revPBE gives an ultrathin sheet of Nb2Mo2S5Se3 (+1% biaxial strain in its plane) a work function φ of 5.69 eV. MS2 gives an ultrathin sheet of WZrS4 a work function φ of 6.21 eV.